Calculations on Hf2ZrGeO8 (Pmm2, orthorhombic) with DFT (PBEsol) yield an E_f of -3.05 eV/atom.
With MS2, we obtain for PbSi4CGe4 (R3m) (remark: doubtful: it includes the strain energy of another functional's geometry) an E_f of 0.47 eV/atom.